Relaxed structures from a DFT study of interstitial H near the interface of Al2O3 on In0.5Ga0.5As(110)

They can include metastable forms and reference structures, such as a clean host or a free molecule. Learned potentials proposed many of the starting structures, and made any amorphous part.

A periodic cell (Al60As54Ga30H5In24O90, net moment 1 μB), relaxed in HSE06:
263
Lattice="11.849 0 0 0 12.4576 0 0.4713 -0.3127 30.4117" pbc="T T T"
As 1.638 8.124 0.214
As 7.382 8.234 0.207
As 1.559 12.286 0.342
As 7.808 4.12 0.428
As 2.061 3.936 0.544
Ga 3.217 6.219 0.516
Ga 9.064 1.892 0.648
Ga 3.16 1.635 0.699
Ga 8.914 6.423 0.688
Ga 8.955 10.016 0.743
Ga 2.714 10.208 0.839
As 7.743 12.262 0.856
H 8.578 12.276 2.124
In 0.249 4.029 2.445
In 6.13 4.071 2.519
In 0.286 8.161 2.468
In 6.096 8.19 2.501
In 0.183 12.298 2.538
As 10.489 1.966 2.636
As 4.501 6.115 2.632
As 10.477 6.125 2.567
As 4.424 10.216 2.612
As 10.461 10.186 2.667
As 4.448 2.057 2.766
In 5.865 12.363 2.763
As 7.678 4.05 4.637
Ga 9.059 6.123 4.645
As 1.753 8.179 4.642
As 7.655 8.181 4.618
Ga 9.02 1.966 4.673
As 1.711 4.075 4.654
Ga 3.137 6.118 4.687
Ga 9.022 10.248 4.687
Ga 3.092 10.266 4.703
As 7.637 12.335 4.71
As 1.737 12.352 4.663
Ga 3.072 2.004 4.79
As 10.386 1.97 6.741
In 0.113 4.06 6.727
In 6.079 4.05 6.731
As 10.38 6.134 6.741
In 0.131 8.2 6.697
In 6.071 8.191 6.713
As 4.484 10.277 6.739
As 10.392 10.282 6.738
In 0.137 12.359 6.727
As 4.466 1.985 6.824
As 4.478 6.117 6.753
In 6.062 12.366 6.804
As 1.72 -0.09 8.811
Ga 9.025 1.987 8.824
As 1.701 4.064 8.816
As 7.658 4.058 8.821
Ga 3.075 6.136 8.793
Ga 9.019 6.14 8.823
As 1.712 8.216 8.78
As 7.658 8.214 8.797
Ga 3.088 10.289 8.782
Ga 9.02 10.295 8.799
As 7.657 -0.084 8.866
Ga 3.075 1.998 8.873
As 4.465 6.138 10.83
As 4.483 10.296 10.812
In 6.036 -0.061 10.93
In 11.976 -0.08 10.891
As 4.44 2 10.941
As 10.375 1.996 10.907
In 6.051 4.062 10.896
In 11.976 4.063 10.916
As 10.385 6.144 10.901
In 6.053 8.21 10.867
In 11.976 8.231 10.869
As 10.368 10.303 10.861
Ga 3.109 6.156 12.882
As 1.754 8.239 12.913
Ga 3.156 10.306 12.878
Ga 8.909 10.336 12.862
As 1.751 -0.104 12.951
As 7.58 -0.032 13.031
Ga 3.107 1.985 13.042
Ga 8.976 2.012 12.971
As 1.76 4.075 12.972
As 7.6 4.091 13.008
Ga 8.99 6.153 12.962
As 7.607 8.212 12.967
In 11.846 -0.122 14.889
In 11.932 8.309 14.932
As 10.267 10.282 14.867
As 4.572 10.379 14.894
As 10.456 2.042 14.966
In 12.031 4.099 15.049
As 4.374 6.156 14.993
As 10.421 6.163 14.997
In 5.991 4.08 15.109
In 5.997 8.207 15.052
As 4.451 1.992 15.17
In 6.223 -0.015 15.321
Ga 2.599 6.459 16.699
Ga 2.997 10.289 16.743
As 1.621 -0.089 16.924
Ga 8.923 10.278 16.932
Ga 2.796 2.041 17.03
As 7.891 3.861 16.965
Ga 8.998 6.048 17.007
As 1.345 8.476 17.143
As 7.563 8.088 17.177
Ga 9.538 1.808 17.26
As 1.477 4.26 17.334
As 7.806 -0.007 17.442
H 3.934 10.372 18.022
H 7.117 3.981 18.26
O 3.574 6.656 18.334
O 10.323 9.989 18.297
O 10.754 2.808 18.436
O 9.946 5.548 18.843
O 3.387 1.468 18.902
O 10.459 0.474 19.042
O 4.968 4.082 19.142
Al 11.29 4.415 19.053
Al 10.976 11.343 19.212
Al 2.09 0.152 19.288
Al 3.783 5.305 19.411
Al 3.853 7.87 19.575
Al 7.028 8.458 19.622
O 5.158 9.044 19.587
Al 9.726 9.117 19.736
O 8.036 9.886 19.695
O 0.784 11.188 19.736
Al 11.144 1.818 19.944
O 8.75 7.674 19.87
Al 4.01 2.701 19.994
O 6.253 11.584 20.069
O 2.769 4.103 20.236
Al 8.983 6.041 20.243
O 1.088 1.375 20.26
O 2.291 8.39 20.349
Al 4.845 10.63 20.337
O 3.19 11.299 20.254
O 5.921 2.316 20.416
Al 6.224 4.033 20.402
O 0.721 5.74 20.432
O 7.333 5.399 20.533
O 4.513 6.523 20.523
Al 1.881 10.126 20.543
O 10.927 3.619 20.711
O 11.27 8.549 20.682
Al 6.298 0.692 20.765
O 10.058 10.748 20.769
Al 8.081 11.215 20.767
Al 0.786 7.421 20.912
O 8.029 0.541 21.106
O 6.688 7.963 21.395
Al 1.652 4.643 21.493
Al 5.923 6.339 21.608
O 10.651 1.214 21.679
O 3.532 2.159 21.673
Al 1.839 1.808 21.781
O 5.431 4.523 21.919
O 9.815 5.95 21.857
Al 11.169 9.964 21.977
O 5.227 0.427 22.081
O 4.963 10.205 22.106
Al 8.996 1.426 22.222
Al 10.2 4.217 22.217
O 1.176 9.976 22.155
O 7.738 10.507 22.399
O 1.125 3.222 22.511
Al 6.44 9.275 22.545
O 8.73 3.16 22.59
O 2.609 5.454 22.729
O 0.561 7.108 22.725
Al 11.444 0.441 23.048
O 1.39 0.535 22.954
Al 4.801 1.983 22.999
Al 10.617 7.175 22.985
O 5.181 6.611 23.173
O 10.403 8.901 23.182
Al 4.736 11.624 23.244
Al 4.308 5.046 23.342
O 11.03 11.259 23.297
O 8.928 0.453 23.699
O 11.121 4.418 23.693
Al 1.947 9.677 23.72
O 2.877 8.198 23.829
O 6.43 1.983 23.889
Al 1.957 6.638 23.923
O 4.257 3.431 24.045
Al 7.935 11.411 23.954
O 4.047 0.75 24.143
Al 7.577 3.315 24.094
O 3.191 10.902 24.129
O 6.119 8.757 24.175
O 6.236 11.713 24.195
Al 0.44 3.018 24.267
O 11.16 1.583 24.351
Al 4.515 7.673 24.399
Al 2.313 0.604 24.477
O 6.926 4.777 24.628
O 10.114 6.736 24.607
Al 10.7 10.058 24.596
O 3.587 6.05 24.909
O 0.676 9.691 24.911
O 2.034 2.271 24.983
O 8.851 10.304 24.958
Al 9.483 1.296 25.215
Al 11.224 5.375 25.233
Al 5.987 0.681 25.294
O 8.809 2.938 25.324
O 0.905 6.407 25.402
Al 3.699 2.795 25.585
O 12.047 3.865 25.821
O 7.724 0.487 25.943
Al 6.54 8.545 25.892
O 1.998 -0.191 26.004
O 7.53 7.055 26.038
Al 3.297 11.059 25.962
Al 9.277 7.068 26.147
O 4.808 8.206 26.114
Al 6.86 5.357 26.249
O 4.989 1.792 26.332
O 4.907 11.47 26.294
O 10.757 10.325 26.372
Al 3.788 5.638 26.637
O 2.991 4.016 26.725
O 10.232 5.703 26.749
O 2.501 9.741 26.823
Al 0.638 9.961 26.763
Al 8.967 10.128 26.786
O 10.091 1.455 26.855
O 7.121 9.851 26.922
O 5.389 5.503 27.043
Al 8.993 3.084 27.118
Al 1.309 3.676 27.157
Al 1.18 6.817 27.158
O 9.436 8.395 27.288
O 7.787 4.387 27.439
O 2.898 6.985 27.434
Al 3.729 8.598 27.5
O 12.146 8.283 27.588
Al 7.901 0.382 27.713
Al 5.734 10.774 27.686
Al 1.718 0.359 27.764
O 0.924 2.037 27.842
O 0.468 11.502 27.94
O 0.766 5.237 27.966
O 9.062 11.506 27.972
O 3.334 0.624 28.172
Al 4.922 1.29 28.169
Al 11.059 1.885 28.235
O 8.038 2.041 28.234
O 6.266 -0.073 28.272
O 10.393 3.536 28.305
Al 10.863 5.229 28.33
O 4.728 9.605 28.473
Al 10.653 8.264 28.617
O 5.414 2.816 28.797
Al 6.979 3.415 28.784
Al 10.706 11.502 28.785
O 10.523 6.611 29.344
O 10.679 0.738 29.494
O 10.573 9.828 29.483
H 4.729 5.879 29.755
H 4.881 0.952 30.214

A periodic cell (Al60As54Ga30H5In24O90, charge -1), relaxed in HSE06:
263
Lattice="11.849 0 0 0 12.4576 0 0.4713 -0.3127 30.4117" pbc="T T T"
As 1.773 3.952 0.102
As 1.622 8.123 0.2
As 7.359 8.241 0.206
As 1.558 12.338 0.328
As 7.791 4.131 0.433
Ga 3.1 6.074 0.459
Ga 3.039 1.844 0.647
Ga 9.057 1.906 0.66
Ga 8.896 6.437 0.698
Ga 8.929 10.019 0.752
Ga 2.671 10.229 0.815
As 7.729 12.272 0.848
H 8.559 12.287 2.119
In 0.308 4.042 2.266
In 0.263 8.164 2.439
In 6.087 4.08 2.51
In 6.037 8.173 2.478
In 0.157 12.318 2.502
As 10.497 2.005 2.633
As 4.441 6.107 2.573
As 10.477 6.111 2.553
As 4.396 10.223 2.592
As 4.415 2.06 2.702
As 10.446 10.196 2.665
In 5.827 12.375 2.728
Ga 9.011 1.974 4.649
As 1.684 4.076 4.565
As 7.664 4.056 4.617
Ga 3.124 6.106 4.646
Ga 9.051 6.127 4.618
As 1.742 8.179 4.619
As 7.633 8.181 4.587
As 1.724 12.361 4.635
Ga 3.065 2.02 4.737
Ga 3.073 10.272 4.68
Ga 8.993 10.255 4.669
As 7.614 12.347 4.68
As 10.379 1.975 6.726
In 0.116 4.061 6.658
In 6.069 4.053 6.708
As 4.463 6.118 6.728
As 10.375 6.134 6.721
In 0.123 8.204 6.669
In 6.061 8.19 6.686
As 4.476 10.28 6.721
As 10.38 10.285 6.72
In 0.129 12.362 6.698
As 4.452 1.99 6.793
In 6.052 12.373 6.778
As 1.714 -0.088 8.792
As 7.652 -0.081 8.847
Ga 3.072 2.001 8.844
Ga 9.025 1.99 8.809
As 1.691 4.066 8.776
As 7.652 4.059 8.805
Ga 3.072 6.136 8.769
Ga 9.019 6.14 8.802
As 1.707 8.217 8.761
As 7.653 8.214 8.779
Ga 3.086 10.291 8.763
Ga 9.017 10.297 8.782
As 4.462 6.137 10.817
As 4.483 10.297 10.801
As 10.367 10.304 10.85
In 6.038 -0.059 10.913
In 11.979 -0.079 10.876
As 4.438 2.001 10.925
As 10.376 1.998 10.9
In 6.052 4.062 10.882
In 11.983 4.064 10.887
As 10.386 6.143 10.89
In 6.055 8.208 10.851
In 11.978 8.23 10.852
As 1.754 -0.105 12.944
Ga 3.115 6.154 12.873
As 1.757 8.238 12.903
Ga 3.162 10.305 12.87
Ga 8.916 10.335 12.855
As 7.584 -0.032 13.021
Ga 3.114 1.986 13.031
Ga 8.985 2.01 12.969
As 1.76 4.075 12.959
As 7.605 4.089 13
Ga 8.996 6.151 12.955
As 7.611 8.21 12.96
In 11.857 -0.122 14.889
In 11.94 8.304 14.925
As 10.274 10.281 14.864
As 4.579 10.377 14.891
As 10.461 2.04 14.978
In 12.041 4.096 15.045
As 4.386 6.153 14.988
As 10.425 6.158 14.999
In 6.008 4.076 15.107
In 6.009 8.205 15.052
As 4.458 1.992 15.168
In 6.233 -0.015 15.314
Ga 2.615 6.451 16.7
Ga 3.004 10.286 16.741
As 1.628 -0.089 16.933
Ga 8.934 10.276 16.933
Ga 2.808 2.041 17.037
As 7.904 3.854 16.975
Ga 9.012 6.04 17.021
As 1.356 8.469 17.136
As 7.576 8.083 17.184
Ga 9.567 1.801 17.288
As 1.487 4.258 17.333
As 7.816 -0.01 17.44
H 3.942 10.361 18.018
H 7.114 3.986 18.259
O 3.583 6.65 18.34
O 10.332 9.994 18.301
O 10.776 2.82 18.462
O 3.395 1.469 18.914
O 9.959 5.549 18.864
O 10.473 0.483 19.045
Al 11.313 4.429 19.092
O 4.978 4.079 19.157
Al 10.983 11.347 19.22
Al 2.098 0.154 19.302
Al 3.793 5.302 19.424
Al 3.863 7.868 19.579
Al 7.04 8.453 19.633
O 5.168 9.042 19.59
Al 9.738 9.115 19.74
O 8.046 9.882 19.698
O 0.791 11.19 19.747
O 8.764 7.671 19.889
Al 11.156 1.823 19.966
Al 4.016 2.699 20.012
O 6.263 11.583 20.076
O 2.774 4.103 20.245
O 1.099 1.379 20.276
Al 8.996 6.036 20.268
O 2.297 8.383 20.347
Al 4.855 10.627 20.346
O 3.198 11.29 20.252
O 5.93 2.311 20.428
Al 6.233 4.029 20.42
O 0.719 5.725 20.43
O 7.344 5.394 20.547
O 4.522 6.523 20.529
Al 1.887 10.12 20.549
O 10.935 3.618 20.741
O 11.29 8.554 20.671
Al 6.303 0.687 20.783
O 10.068 10.747 20.771
Al 8.087 11.211 20.774
Al 0.791 7.412 20.913
O 8.035 0.537 21.119
O 6.694 7.959 21.402
Al 1.659 4.637 21.509
Al 5.928 6.336 21.622
O 10.656 1.207 21.692
O 3.536 2.163 21.69
Al 1.842 1.812 21.805
O 5.434 4.523 21.928
O 9.83 5.938 21.882
Al 11.183 9.96 21.98
O 5.214 0.417 22.081
O 4.97 10.196 22.109
Al 9.001 1.421 22.24
O 1.191 9.968 22.163
Al 10.216 4.206 22.259
O 7.749 10.502 22.402
O 1.126 3.225 22.532
O 8.74 3.152 22.608
Al 6.449 9.273 22.554
O 2.621 5.454 22.733
O 0.571 7.094 22.72
O 1.392 0.523 22.957
Al 4.804 1.972 23.023
Al 10.634 7.163 23.011
Al 11.447 0.438 23.07
O 5.188 6.607 23.186
O 10.411 8.89 23.173
O 11.036 11.251 23.296
Al 4.737 11.613 23.251
Al 4.317 5.04 23.363
O 8.943 0.444 23.713
O 11.13 4.402 23.744
Al 1.959 9.673 23.736
O 2.887 8.193 23.83
O 6.434 1.968 23.89
Al 1.967 6.634 23.933
Al 7.941 11.407 23.963
Al 7.574 3.3 24.111
O 4.265 3.425 24.065
O 3.204 10.892 24.145
O 4.053 0.728 24.151
O 6.129 8.752 24.179
O 6.244 11.705 24.183
Al 0.463 3.012 24.33
O 11.17 1.579 24.376
Al 4.521 7.67 24.412
Al 2.316 0.59 24.481
O 6.932 4.772 24.629
O 10.136 6.735 24.631
Al 10.702 10.045 24.593
O 3.59 6.046 24.919
O 0.675 9.672 24.91
O 2.055 2.256 24.969
O 8.849 10.282 24.953
Al 9.484 1.288 25.236
Al 5.962 0.636 25.33
O 8.807 2.927 25.338
Al 11.25 5.364 25.281
O 0.912 6.426 25.406
Al 3.694 2.796 25.611
O 12.105 3.871 25.882
Al 6.55 8.546 25.898
O 1.964 -0.217 25.99
O 7.721 0.465 25.952
O 7.541 7.057 26.038
Al 3.309 11.084 25.994
O 4.817 8.214 26.118
Al 6.868 5.358 26.249
Al 9.286 7.067 26.162
O 4.981 1.783 26.342
O 4.942 11.479 26.274
O 10.757 10.337 26.355
O 2.992 4.016 26.749
Al 3.786 5.634 26.654
O 10.219 5.691 26.767
O 2.51 9.749 26.824
Al 0.637 9.974 26.761
Al 8.975 10.131 26.788
O 10.079 1.451 26.877
O 7.13 9.853 26.926
O 5.395 5.52 27.032
Al 9 3.087 27.134
Al 1.184 6.85 27.16
Al 1.33 3.695 27.303
O 9.445 8.402 27.294
O 7.79 4.39 27.44
O 2.904 6.999 27.431
Al 3.735 8.606 27.503
O 12.143 8.307 27.588
Al 7.908 0.386 27.724
Al 5.748 10.783 27.689
Al 1.705 0.33 27.772
O 0.916 1.985 27.806
O 0.455 11.479 27.948
O 0.746 5.307 27.969
O 9.067 11.504 27.978
O 3.351 0.524 28.1
Al 4.903 1.283 28.209
Al 11.067 1.881 28.249
O 8.034 2.047 28.241
O 6.272 -0.071 28.287
O 10.407 3.538 28.31
Al 10.859 5.24 28.356
O 4.733 9.621 28.465
Al 10.659 8.274 28.631
O 5.406 2.836 28.765
Al 6.973 3.423 28.783
Al 10.704 11.502 28.811
O 10.502 6.627 29.357
O 10.67 0.737 29.507
O 10.56 9.83 29.501
H 4.674 5.875 29.751
H 4.744 1.034 30.158
